Within DFT (r2SCAN), Pb7Se4Te3 in R3m is found to have a formation enthalpy of -0.6 eV/atom.